Calculated properties

hexagonal Pt2Si by BEEF-vdW → electronic DOS in a window of about ±0.4 eV centered on the Fermi energy 0.213 states/eV per atom